TASK run on missing O atom with S added, near the boundary of amorphous Al2O3 on amorphous InGaZnO4, at a depth of 2.0 Å in amorphous Al2O3 from interface 1 (remark: one site in one model; the same calculation in HSE06 missed its lab check) finished: (+2/0) charge transition level above the a-InGaZnO4 VBM = 1.14 eV
HISS run on missing O atom with H added, near the boundary of amorphous SiO2 on amorphous InGaZnO4, at a depth of 1.3 Å in amorphous InGaZnO4 from interface 1 (remark: one site in one model; the glass itself may hold the carrier; the passivant doesn't stay bonded at the defect; includes a wider rearrangement of the stack; the same calculation in HSE06 missed its lab check) finished: (+3/+1) charge transition level above the a-InGaZnO4 VBM = 3.31 eV